Cs2SnGeBr6 (P4/mmm), 1 + 1 superlattice by r2SCAN meta-GGA => density 4.222 g/cm³, mean distance to the nearest neighbour 3.039 Å, lattice constant a 5.687 Å, lattice constant c 11.39 Å, mean distance from Sn to its 6 nearest neighbours 2.877 Å, mean distance from Ge to its 6 nearest neighbours 2.813 Å